1. unsupported (001) nanosheet comprising 6 cationic layers of orthorhombic Pca21-Hf0.5Zr0.5O2, polar axis c, Hf and Zr in alternate planes, with 1 × (3 O replaced by 2 N) on each face per 26 Å² cell, faces named by its polarization as cut: HSE06 on r²SCAN+rVV10 geometries (remark: not checked against measurements; the film left that phase as it relaxed, and what it became depends on the search) surface excess energy per unit area, averaged over the top and bottom surfaces and referenced to the crystal and free NH3 and H2O at 0 K 4.545 J/m2, E_form referenced to monoclinic P21/c bulk and free molecular NH3 and H2O at 0 K 1317.5 meV per cation, vacuum-level shift on going from the negatively to the positively polarised face 0.23 eV
2. orthorhombic NiSi in Pnma, MnP-type cell with c > a > b, [010] shear loading on (101), otherwise stress-free: DFT-r2SCAN linear-elastic shear modulus 130 GPa